Relaxed structures from a DFT study of interstitial Zn at the Ga core of the 30° Shockley partial in GaP (F-43m)

They can include metastable forms and reference structures, such as a clean host or a free molecule. Learned potentials proposed many of the starting structures, and made any amorphous part.

The defect in the dipole's cell (Ga288P288Zn, charge +2), relaxed in r2SCAN:
577
Lattice="20.6184 -18.908 0.9328 19.5518 18.908 -0.8187 0 0 15.4207" pbc="T T T"
P 12.014 9.037 -0.34
Ga 27.616 9.832 -0.275
P 16.531 5.893 -0.172
Ga 25.428 6.68 -0.188
P 18.737 9.031 -0.157
P 25.407 9.033 -0.198
Ga 14.258 9.814 -0.225
P 14.285 12.185 -0.205
P 21.063 2.74 -0.059
Ga 16.595 3.537 -0.106
Ga 23.272 3.534 -0.079
P 23.216 5.889 -0.138
Ga 18.761 6.672 -0.14
Ga 20.964 9.813 -0.15
P 20.968 12.173 -0.12
Ga 16.531 12.959 -0.131
Ga 23.188 12.957 -0.146
P 16.595 15.323 -0.051
P 23.211 15.316 -0.076
Ga 18.84 16.127 -0.025
P 12.472 -0.445 0.142
Ga 14.627 0.394 0.056
Ga 21.174 0.384 0.055
Ga 25.816 -2.77 0.248
Ga 12.493 -2.81 0.278
P 28.161 -6.687 0.398
Ga 10.315 -6.059 0.45
P 30.415 -3.491 0.42
Ga 30.402 -5.884 0.493
P 10.346 -3.746 0.456
P 8.069 -6.738 0.57
Ga 5.864 -2.793 0.686
Ga 32.678 -2.757 0.782
P 5.907 -0.416 0.821
Ga 3.761 0.421 0.925
P 32.784 -0.363 1.084
P 39.65 -0.412 1.055
Ga 37.461 0.405 1.11
P 4.06 2.769 1.152
Ga 6.332 3.537 1.219
P 6.385 5.899 1.32
Ga 33.17 3.618 1.42
P 33.199 5.958 1.467
Ga 8.639 6.651 1.504
P 9.214 -0.605 1.616
P 10.986 2.692 1.627
P 30.949 2.881 1.597
Ga 28.746 6.739 1.617
P 28.741 9.078 1.632
Ga 10.894 9.841 1.565
Ga 13.213 3.525 1.736
P 13.161 5.887 1.662
P 26.552 5.907 1.731
Ga 15.398 6.672 1.741
P 15.384 9.036 1.716
Ga 24.295 9.813 1.739
P 17.721 2.744 1.846
Ga 26.589 3.552 1.799
P 19.881 5.886 1.797
Ga 22.101 6.672 1.79
P 22.076 9.029 1.775
Ga 17.62 9.814 1.769
P 17.637 12.177 1.799
P 24.293 12.168 1.764
Ga 19.868 12.964 1.817
P 28.854 -0.411 1.92
P 24.393 2.745 1.853
Ga 19.941 3.529 1.858
P 19.919 15.326 1.895
Ga 22.147 16.127 1.88
P 15.65 -0.403 2.037
P 22.31 -0.41 1.989
Ga 11.306 0.37 1.996
Ga 17.859 0.39 1.998
Ga 24.509 0.39 1.969
P 18.02 -16.139 2.112
Ga 20.249 -15.341 2.083
P 20.23 -3.548 2.113
Ga 15.777 -2.76 2.136
Ga 22.451 -2.767 2.121
P 20.3 -12.982 2.161
Ga 15.87 -12.177 2.214
Ga 22.533 -12.199 2.174
P 15.867 -9.825 2.241
P 22.55 -9.838 2.204
Ga 18.09 -9.044 2.201
P 18.066 -6.688 2.188
P 24.774 -6.698 2.227
Ga 20.289 -5.907 2.176
P 13.573 -3.563 2.223
P 26.964 -3.549 2.216
Ga 24.786 -9.062 2.25
Ga 13.613 -5.921 2.262
Ga 27.009 -5.917 2.3
Ga 9.19 -2.893 2.307
Ga 29.194 -2.745 2.271
P 29.278 -9.874 2.397
Ga 11.417 -9.071 2.369
P 11.404 -6.725 2.397
Ga 30.872 0.653 2.387
P 31.531 -6.682 2.453
Ga 6.955 -5.961 2.511
Ga 33.78 -5.918 2.638
P 6.974 -3.611 2.56
Ga 7.215 0.387 2.629
P 33.829 -3.539 2.709
Ga 36.098 -2.783 2.806
P 2.735 -0.412 2.858
Ga 0.542 0.403 2.91
P 36.291 -0.412 2.984
Ga 34.126 0.441 3.119
P 7.5 2.705 3.134
P 34.243 2.795 3.318
Ga 32.097 6.728 3.42
Ga 9.78 3.438 3.48
P 9.774 5.829 3.462
P 29.858 6.019 3.538
P 12.014 9.036 3.517
Ga 29.861 3.702 3.557
Ga 12.012 6.654 3.565
Ga 14.255 9.823 3.628
Ga 27.628 9.837 3.578
P 14.274 12.198 3.648
P 14.35 2.738 3.707
P 27.714 2.755 3.712
P 16.526 5.886 3.684
P 23.224 5.891 3.716
Ga 18.758 6.669 3.717
Ga 25.436 6.688 3.665
P 18.739 9.03 3.698
P 25.414 9.041 3.656
Ga 20.966 9.816 3.706
P 20.979 12.178 3.734
Ga 16.519 12.968 3.723
Ga 23.204 12.967 3.709
P 21.069 2.741 3.796
Ga 16.586 3.526 3.754
Ga 23.277 3.534 3.776
P 16.57 15.334 3.804
P 23.257 15.331 3.776
Ga 18.814 16.128 3.83
P 19 -0.406 3.92
P 25.592 -0.415 3.928
Ga 14.476 0.388 3.936
Ga 21.201 0.386 3.907
Ga 27.772 0.378 3.873
P 21.337 -16.139 4.005
Ga 23.578 -15.343 4.02
Ga 19.112 -2.762 4.033
P 12.232 -0.421 4.041
Ga 16.922 -15.332 4.053
P 16.963 -12.975 4.126
P 23.642 -12.983 4.105
Ga 19.191 -12.191 4.096
P 19.199 -9.832 4.126
Ga 21.429 -9.052 4.128
P 21.409 -6.692 4.112
Ga 16.954 -5.907 4.118
Ga 23.639 -5.917 4.14
P 16.9 -3.551 4.06
P 23.582 -3.557 4.071
Ga 12.441 -2.774 4.138
Ga 25.806 -2.768 4.111
Ga 25.886 -12.207 4.171
P 25.915 -9.839 4.191
Ga 14.76 -9.048 4.181
P 14.738 -6.697 4.174
P 12.546 -9.843 4.263
Ga 28.158 -9.06 4.298
P 28.168 -6.678 4.252
Ga 10.26 -5.902 4.314
Ga 30.407 -5.857 4.343
P 10.222 -3.512 4.326
P 30.433 -3.459 4.258
P 8.061 -6.72 4.426
Ga 5.937 -2.793 4.535
Ga 32.721 -2.757 4.65
P 6.187 -0.426 4.631
Ga 3.943 0.394 4.746
P 39.562 -0.409 4.911
Ga 30.993 0.625 4.879
P 33.047 -0.42 5.03
Ga 37.365 0.406 4.972
P 4.092 2.756 4.998
Ga 6.35 3.526 5.059
P 6.395 5.893 5.164
Ga 33.186 3.635 5.281
P 33.208 5.972 5.33
P 30.987 2.889 5.435
Ga 8.644 6.653 5.351
Ga 10.892 9.849 5.418
P 10.943 2.668 5.507
P 13.149 5.871 5.521
Ga 28.747 6.742 5.491
P 28.742 9.081 5.494
Ga 13.193 3.502 5.601
Ga 26.591 3.552 5.628
P 26.551 5.908 5.586
Ga 15.39 6.665 5.594
Ga 22.104 6.67 5.643
P 15.38 9.032 5.566
P 22.076 9.026 5.63
Ga 17.617 9.813 5.62
Ga 24.295 9.808 5.594
P 17.636 12.178 5.646
P 24.288 12.162 5.625
P 17.728 2.744 5.699
P 24.393 2.745 5.709
Ga 19.947 3.529 5.712
P 19.884 5.886 5.651
Ga 19.868 12.966 5.666
P 19.922 15.329 5.735
Ga 22.151 16.133 5.717
P 15.673 -0.408 5.836
P 29.041 -0.359 5.771
Ga 17.877 0.389 5.823
Ga 24.493 0.389 5.841
Ga 20.23 -15.34 5.938
P 22.298 -0.411 5.859
P 17.996 -16.139 5.967
P 20.292 -12.981 6.016
Ga 22.526 -12.193 6.03
P 18.066 -6.685 6.049
Ga 20.289 -5.906 6.035
P 13.576 -3.568 6.045
P 20.229 -3.548 5.975
Ga 15.78 -2.764 5.976
Ga 22.449 -2.767 5.98
Ga 11.176 0.361 6.045
Ga 15.876 -12.17 6.072
P 15.87 -9.819 6.102
P 22.55 -9.832 6.059
Ga 24.788 -9.054 6.107
Ga 18.093 -9.041 6.06
P 24.783 -6.688 6.082
Ga 13.617 -5.925 6.102
P 26.99 -3.529 6.066
Ga 29.225 -2.707 6.112
P 29.28 -9.873 6.249
Ga 11.419 -9.075 6.192
P 11.408 -6.73 6.189
Ga 27.02 -5.901 6.153
P 31.528 -6.674 6.306
Ga 6.95 -5.974 6.378
Ga 9.158 -2.89 6.375
Ga 33.779 -5.921 6.507
P 6.95 -3.628 6.454
P 33.826 -3.55 6.593
P 2.756 -0.403 6.641
Ga 36.091 -2.774 6.677
Ga 0.553 0.404 6.708
Ga 7.084 0.405 6.682
P 36.272 -0.407 6.901
Ga 34.084 0.438 7.007
P 7.463 2.734 7.011
P 9.156 -0.6 7.061
P 34.242 2.794 7.18
Ga 9.757 3.459 7.349
P 9.766 5.842 7.32
Ga 32.091 6.742 7.277
Ga 29.873 3.619 7.392
P 29.874 5.964 7.389
Ga 12.008 6.659 7.42
P 12.014 9.04 7.37
Ga 27.619 9.828 7.436
P 16.531 5.894 7.537
Ga 25.433 6.677 7.521
P 25.409 9.03 7.513
Ga 14.258 9.816 7.484
P 14.285 12.185 7.502
P 14.372 2.738 7.559
P 27.704 2.779 7.559
Ga 16.595 3.538 7.604
Ga 23.281 3.532 7.632
P 23.221 5.887 7.573
Ga 18.761 6.673 7.569
P 18.737 9.032 7.552
Ga 20.963 9.814 7.559
P 20.967 12.174 7.588
Ga 16.529 12.963 7.576
Ga 23.187 12.958 7.563
P 23.21 15.317 7.632
Ga 27.853 0.432 7.658
P 21.07 2.74 7.655
P 16.593 15.327 7.652
Ga 18.837 16.13 7.682
P 21.34 -16.14 7.847
P 18.972 -0.401 7.785
P 25.661 -0.401 7.756
Ga 14.626 0.394 7.767
Ga 21.186 0.384 7.774
Ga 16.915 -15.333 7.916
Ga 23.583 -15.346 7.861
P 16.886 -3.544 7.918
P 23.596 -3.548 7.924
Ga 19.102 -2.758 7.89
P 12.471 -0.445 7.853
P 16.965 -12.976 7.985
P 23.644 -12.986 7.95
Ga 19.191 -12.19 7.954
Ga 25.89 -12.216 8.019
P 19.204 -9.831 7.982
P 25.916 -9.845 8.044
Ga 14.751 -9.043 8.039
Ga 21.432 -9.049 7.984
P 14.725 -6.688 8.033
P 21.416 -6.689 7.967
Ga 16.944 -5.902 7.975
Ga 23.647 -5.91 7.994
Ga 12.493 -2.81 7.989
Ga 25.823 -2.758 7.955
P 12.528 -9.817 8.122
P 28.166 -6.68 8.106
P 30.423 -3.461 8.116
Ga 28.158 -9.062 8.152
Ga 10.316 -6.06 8.16
Ga 30.404 -5.856 8.199
P 10.346 -3.747 8.166
P 8.07 -6.741 8.281
Ga 5.863 -2.792 8.395
Ga 32.694 -2.73 8.516
P 5.905 -0.416 8.528
Ga 3.758 0.422 8.63
P 39.644 -0.409 8.757
Ga 37.45 0.401 8.806
P 32.895 -0.372 8.895
P 4.059 2.769 8.861
Ga 6.331 3.538 8.928
P 6.385 5.9 9.03
Ga 33.182 3.621 9.141
P 33.206 5.962 9.182
Ga 8.639 6.653 9.213
P 9.213 -0.605 9.325
P 10.985 2.692 9.337
P 30.962 2.908 9.325
Ga 28.756 6.734 9.329
P 28.745 9.076 9.346
Ga 10.893 9.847 9.273
Ga 13.212 3.525 9.446
P 13.161 5.887 9.371
P 26.558 5.909 9.443
Ga 15.398 6.672 9.45
P 15.384 9.035 9.424
Ga 24.295 9.813 9.447
Ga 26.602 3.555 9.495
P 19.881 5.888 9.506
Ga 22.101 6.673 9.498
P 22.076 9.03 9.484
Ga 17.62 9.815 9.477
P 17.637 12.178 9.505
P 24.292 12.169 9.473
Ga 19.868 12.965 9.526
P 28.898 -0.403 9.634
P 17.721 2.745 9.555
P 24.407 2.746 9.567
Ga 19.942 3.531 9.567
P 19.919 15.327 9.602
Ga 22.147 16.127 9.588
P 15.65 -0.402 9.748
P 22.34 -0.405 9.706
Ga 11.304 0.37 9.706
Ga 17.859 0.391 9.708
Ga 24.55 0.391 9.679
P 18.014 -16.141 9.818
Ga 20.242 -15.341 9.791
P 20.237 -3.544 9.825
Ga 15.778 -2.76 9.846
Ga 22.46 -2.763 9.832
Ga 30.953 0.629 9.77
P 20.299 -12.982 9.87
Ga 15.873 -12.173 9.926
Ga 22.532 -12.198 9.884
P 22.551 -9.836 9.914
Ga 18.093 -9.041 9.912
P 18.07 -6.684 9.899
P 24.778 -6.694 9.937
Ga 20.293 -5.903 9.886
P 13.573 -3.562 9.933
P 26.974 -3.544 9.923
P 15.871 -9.821 9.953
Ga 24.787 -9.059 9.96
Ga 13.613 -5.92 9.973
Ga 27.013 -5.911 10.008
Ga 9.189 -2.892 10.017
Ga 29.205 -2.738 9.974
P 29.279 -9.872 10.107
Ga 11.419 -9.07 10.081
P 11.405 -6.724 10.109
P 31.533 -6.675 10.159
Ga 6.955 -5.961 10.22
P 6.973 -3.611 10.27
Ga 7.212 0.387 10.337
Ga 33.786 -5.927 10.353
P 33.844 -3.558 10.424
Ga 36.112 -2.787 10.52
P 2.737 -0.412 10.564
Ga 0.545 0.404 10.613
P 36.351 -0.424 10.716
Ga 34.175 0.376 10.789
P 7.499 2.705 10.843
P 34.257 2.758 11.024
Ga 32.106 6.732 11.131
Ga 9.779 3.438 11.19
P 9.774 5.828 11.172
P 12.014 9.035 11.225
Ga 29.887 3.705 11.274
P 29.868 6.022 11.258
Ga 12.012 6.653 11.274
Ga 14.257 9.815 11.34
Ga 27.627 9.839 11.287
P 14.349 2.738 11.416
P 27.73 2.791 11.433
P 16.525 5.887 11.394
P 23.224 5.893 11.424
Ga 18.757 6.67 11.426
Ga 25.435 6.69 11.372
P 18.738 9.031 11.407
P 25.413 9.043 11.366
Ga 20.966 9.817 11.415
P 14.28 12.186 11.36
P 20.978 12.179 11.443
Ga 16.524 12.958 11.435
Ga 23.203 12.968 11.418
P 21.07 2.743 11.504
Ga 16.585 3.527 11.463
Ga 23.277 3.537 11.48
P 16.581 15.322 11.516
P 23.256 15.332 11.486
Ga 18.822 16.124 11.542
P 19.002 -0.404 11.627
Ga 14.473 0.389 11.645
Ga 21.204 0.388 11.611
Ga 27.828 0.439 11.554
P 21.337 -16.139 11.712
Ga 23.577 -15.342 11.728
Ga 19.114 -2.761 11.742
P 25.652 -0.404 11.659
Ga 16.92 -15.339 11.764
P 16.967 -12.979 11.837
P 23.643 -12.982 11.814
Ga 19.193 -12.191 11.806
P 19.202 -9.831 11.837
Ga 21.432 -9.048 11.838
P 21.415 -6.687 11.823
Ga 16.955 -5.906 11.828
Ga 23.646 -5.911 11.85
P 16.902 -3.549 11.77
P 23.596 -3.548 11.783
Ga 12.44 -2.773 11.848
Ga 25.825 -2.765 11.82
P 12.23 -0.421 11.751
Ga 25.886 -12.206 11.881
P 25.916 -9.837 11.901
Ga 14.763 -9.046 11.892
P 14.74 -6.695 11.885
P 12.549 -9.84 11.976
Ga 28.16 -9.058 12.008
P 28.171 -6.675 11.961
Ga 10.259 -5.9 12.024
P 10.221 -3.511 12.036
P 30.44 -3.453 11.971
P 8.06 -6.719 12.135
Ga 30.411 -5.855 12.052
Ga 5.936 -2.793 12.245
P 6.186 -0.426 12.341
Ga 31.08 0.655 12.261
Ga 32.736 -2.766 12.355
Ga 3.942 0.394 12.456
P 39.594 -0.413 12.628
P 33.096 -0.426 12.748
Ga 37.408 0.404 12.68
P 4.091 2.756 12.707
Ga 6.349 3.526 12.769
P 6.395 5.893 12.874
Ga 33.212 3.619 12.981
P 33.213 5.959 13.039
Ga 8.644 6.652 13.061
Ga 10.893 9.844 13.127
P 10.943 2.668 13.217
P 31.008 2.859 13.173
P 13.149 5.87 13.231
Ga 28.743 6.748 13.198
P 28.74 9.085 13.204
Ga 13.192 3.501 13.311
Ga 26.577 3.563 13.342
P 26.548 5.915 13.297
Ga 15.39 6.663 13.306
P 15.381 9.029 13.279
P 22.075 9.027 13.339
Ga 17.619 9.81 13.332
Ga 24.293 9.809 13.304
P 24.287 12.163 13.335
P 17.726 2.745 13.407
P 24.386 2.749 13.417
Ga 19.945 3.53 13.42
P 19.882 5.887 13.36
Ga 22.101 6.671 13.351
P 17.638 12.174 13.359
Ga 19.87 12.964 13.378
P 19.925 15.327 13.45
Ga 22.154 16.133 13.429
P 15.671 -0.407 13.544
Ga 17.874 0.39 13.528
Ga 24.488 0.394 13.54
Ga 20.237 -15.339 13.649
P 22.297 -0.41 13.563
P 29.142 -0.351 13.577
P 18.007 -16.139 13.677
P 20.296 -12.98 13.726
Ga 22.529 -12.191 13.74
Ga 20.29 -5.906 13.744
P 20.23 -3.548 13.684
Ga 15.779 -2.764 13.685
Ga 22.45 -2.767 13.688
Ga 15.879 -12.173 13.78
P 15.871 -9.822 13.812
P 22.552 -9.829 13.769
Ga 24.79 -9.052 13.817
Ga 18.093 -9.042 13.77
P 18.066 -6.686 13.759
P 24.787 -6.684 13.792
Ga 13.617 -5.924 13.812
P 13.576 -3.568 13.754
P 27 -3.523 13.78
Ga 29.247 -2.735 13.848
Ga 11.176 0.361 13.756
Ga 11.418 -9.073 13.901
P 11.407 -6.729 13.899
Ga 27.026 -5.9 13.863
P 29.28 -9.874 13.959
P 31.53 -6.679 14.015
Ga 6.949 -5.972 14.088
Ga 9.157 -2.889 14.086
Ga 33.783 -5.933 14.216
P 6.949 -3.627 14.164
P 33.834 -3.561 14.298
Ga 36.103 -2.792 14.388
P 2.766 -0.404 14.357
Ga 0.566 0.404 14.427
Ga 7.083 0.405 14.393
P 36.331 -0.427 14.614
Ga 34.176 0.433 14.683
P 7.462 2.733 14.721
P 9.156 -0.599 14.773
P 34.261 2.789 14.894
Zn 31.019 0.422 14.987
P 9.765 5.841 15.03
Ga 32.093 6.739 14.98
Ga 9.757 3.458 15.059
Ga 29.849 3.634 15.108
P 29.87 5.972 15.096
Ga 12.009 6.657 15.13
P 14.372 2.738 15.269
P 27.684 2.78 15.27
Ga 27.782 0.431 15.406
P 18.964 -0.403 15.49
P 25.616 -0.414 15.464
P 21.344 -16.14 15.56
Ga 16.933 -15.331 15.627
Ga 23.586 -15.346 15.572
P 23.59 -3.553 15.634
P 16.884 -3.545 15.627
Ga 19.1 -2.759 15.598
P 16.968 -12.975 15.695
P 23.645 -12.986 15.661
Ga 19.195 -12.19 15.664
Ga 25.89 -12.218 15.729
P 19.204 -9.832 15.693
Ga 21.432 -9.05 15.695
Ga 14.75 -9.044 15.747
P 14.723 -6.69 15.742
P 21.414 -6.691 15.677
Ga 16.943 -5.903 15.684
Ga 23.644 -5.914 15.704
P 12.526 -9.82 15.829
P 25.914 -9.848 15.754
Ga 28.156 -9.069 15.863
